Calculated properties

crystal, system, method, remark, result
bare Mo(110), "reaction [C6H17N2Si]* + Ru(tmm)(CO)3 → [C6H17N2Si]Ru(tmm)(CO)2* + CO (Ru(tmm)(CO)3 = tricarbonyl(trimethylenemethane)ruthenium) at a full inhibitor layer of bis(dimethylamino)dimethylsilane (bound by SiMe2(NMe2)2 → SiC6H17N2* + ½ H2; 2.0 per nm²), 1.54 nm² cell, gas at 10 Pa", transition-state theory on r2SCAN+rVV10, "not checked against measurements; an upper limit; from a constrained structure, not a true saddle; the final products' energy is unknown; the true top may be higher; with estimated vibrations", "log10(net TOF / s⁻¹) at 150 °C, without competing reactions -19.3; log10(net TOF / s⁻¹) at 250 °C, without competing reactions -16.2; log10(net TOF / s⁻¹) at 350 °C, without competing reactions -14.0"
clean W(110) surface, "reaction C3H9Si* → CH3* + C2H6Si* at a full inhibitor layer of chlorotrimethylsilane (bound by SiMe3Cl → SiC3H9* + Cl*; 2.0 per nm²), supercell area of 1.48 nm²", transition-state theory on optB88-vdW//r2SCAN+rVV10, "r2SCAN+rVV10 missed its lab check on layers' densities and losses; faster ways of decomposing weren't searched; the product can fall back, so it assumes a further step that takes 1 s; the products may lie far above their lowest places; with estimated vibrations", "log10(net TOF / s⁻¹) at 150 °C, without competing reactions -5.7; log10(net TOF / s⁻¹) at 250 °C, without competing reactions -4.7; log10(net TOF / s⁻¹) at 350 °C, without competing reactions -4.0; log10(net TOF / s⁻¹) at 450 °C, without competing reactions -3.5"